Within HSE06, near-interface Si dangling bond (back-bonds: 2 Si, 1 O) + H, Hf₀.₅Zr₀.₅O₂/SiO₂/Si(001) (depth 0.6 Å in the Si, upper (001) face against SiO₂, interface 1) (remark: one site in one model; shallow levels aren't counted; a lower structure may be missing) is found to have a charge state stable for all Fermi levels in the Si band gap of 0.00 e.